Task: estimate the mBEEF result for SnZn3Te4 (P-43m, No. 215).
Answer: density of states within about 0.2 eV of the Fermi level 0.146 states/eV per atom